According to HSE, alpha-strontium cyanamide in Pnma has a net magnetic moment μ of 0.00 μB/atom.
According to r²SCAN, Ca2SrZn in P4mm has a net magnetic moment μ of 0.00 μB/atom.
At the r²SCAN+rVV10 level, Gd2O15W4 in P21/c (remark: the magnetic order is undecided) shows a net magnetic moment μ of 0.00 μB/atom.
According to r²SCAN, Zr2N in P-31m has a net magnetic moment μ of 0.00 μB/atom.
According to r²SCAN+U, Li4O10Ti2V3 in P-1 has a net magnetic moment μ of 0.00 μB/atom.
According to r²SCAN, Ga2La3Ni2 in Pbcm has a net magnetic moment μ of 0.00 μB/atom.
At the r²SCAN level, Ba8Bi15VO48 in P312 shows a net magnetic moment μ of 0.00 μB/atom.
According to GGA-PBEsol, AgCaPd2 in I4/mmm has a net magnetic moment μ of 0.00 μB/atom.
According to r²SCAN, BaGe3 in P63/mmc has a net magnetic moment μ of 0.00 μB/atom.
According to vdW-DF-cx, N2Sr2Zr in P-3m1 has a net magnetic moment μ of 0.00 μB/atom.
According to r²SCAN+U, 12R-Cs2F6FeNa (remark: the magnetic order is undecided) has a net magnetic moment μ of 0.00 μB/atom.
At the r²SCAN level, Ca6K2O15Si4 in P2/c shows a net magnetic moment μ of 0.00 μB/atom.
At the r²SCAN level, Ca5Zn6 in Cmmm shows a net magnetic moment μ of 0.00 μB/atom.
According to r²SCAN+rVV10, CaYBiSe4 in Pnma has a net magnetic moment μ of 0.00 μB/atom.
According to GGA-PBEsol, SbYZr in I4/mmm has a net magnetic moment μ of 0.00 μB/atom.
According to r²SCAN, Bi15Sc16RuO48 in R3 (remark: the magnetic order is undecided) has a net magnetic moment μ of 0.06 μB/atom.
According to r²SCAN, GaYZr2 in Cmcm has a net magnetic moment μ of 0.00 μB/atom.
According to r²SCAN+rVV10, LiNdBi in Pnma (remark: 4f moments left out; the magnetic order is undecided) has a net magnetic moment μ of 0.00 μB/atom.
At the r²SCANh level, chalcopyrite As2MgSn shows a net magnetic moment μ of 0.00 μB/atom.
At the r²SCAN+rVV10 level, S2SiY3 in Immm shows a net magnetic moment μ of 0.00 μB/atom.
At the r²SCAN level, Cd3Sc in P63/mmc shows a net magnetic moment μ of 0.00 μB/atom.
According to HSEsol, ordered Tl3Hg0.875Cd0.125Br5 in I-4m2 has a net magnetic moment μ of 0.00 μB/atom.
According to r²SCAN, Mg16Nb31O96V in P1 has a net magnetic moment μ of 0.00 μB/atom.
According to GGA-PBEsol, HoNiSb2 in P4/nmm (remark: 4f moments left out) has a net magnetic moment μ of 0.00 μB/atom.